Simulation summary

r2SCAN run on LiYS₂ (R-3m, #166), (0001) surface (remark: may be polar) finished: surface formation energy = 1.33 J/m^2
HSE06 run on layered perovskite La₂Ti₂O₇ (P2₁, #4), temperature: 300 finished: HSE06 BTE lattice thermal conductivity κ_L in the best-conducting direction at room temperature = 2.32 W/m·K, mean phonon thermal conductivity κ_ph at room temperature for isotopically pure material (Boltzmann transport, HSE06) = 1.80 W/m·K, 4ph share of the total scattering rate of heat-carrying phonons at room temperature (HSE06 phonon BTE) = 11.4 %, MFP below which phonons contribute 50% of κ_lat at room temperature (HSE06, BTE) = 7.9 nm, lattice thermal conductivity κ_a at room temperature (Boltzmann transport, HSE06 hybrid functional) = 2.32 W/m·K, κ_L along b at room temperature (BTE, HSE06) = 1.99 W/m·K
linear response in r²SCAN run on Nb₂Ge (Pnma, #62) finished: λ_ep = 0.27
r²SCAN+rVV10 run on YCuSi2 (Cmcm), (150) surface finished: E_vac − E_F = 4.14 eV
r2SCAN run on Ni₂Pd₃ (C2/m, #12) finished: total magnetic moment per atom = 0.55 μB/atom
r²SCAN+rVV10 run on SrPtH₃ (C2/c, #15) finished: formation energy = -0.66 eV per atom
full matrix elements in PBEsol, on HSE06's bands run on TlAgI₂ (I4/mcm, #140), carriers: electrons finished: electron mobility μ_e (full matrix elements) = 32 cm²/(V s)
r2SCAN run on Ti₄V₄Fe₁₅Si₉ (R3m, #160) finished: modulus of rigidity = 163 GPa, Young's modulus E = 403 GPa
r²SCAN+U run on Li2MnF4 (P4122), (001) surface finished: surface formation energy = 0.54 J/m^2
r2SCAN run on BaLa₂Mn₃Sn₃ (P4/nmm, #129) finished: cell volume per atom = 28.0 Å3/atom
r2SCAN run on Pt₂SiS₂ (Pbcn, #60) finished: modulus of rigidity = 61 GPa, Young's modulus E = 158 GPa
r2SCAN run on LiGa₆Si (R-3m, #166) finished: formation energy = -0.11 eV per atom
HSE06+D3 run on ordered Cd₀.₅Zn₀.₅S (Pna2₁, #33) finished: cell volume per atom = 21.7 Å3/atom
r2SCAN run on LiAlSi₂As₄ (I-4, #82) finished: cell volume per atom = 21.6 Å3/atom
r2SCAN run on brannerite-type MnV₂O₆ (remark: the magnetic order is undecided) finished: total magnetic moment per atom = 0.00 μB/atom
r2SCAN run on PrIr2Si2 (P4/nmm), (001) surface finished: surface formation energy = 1.67 J/m^2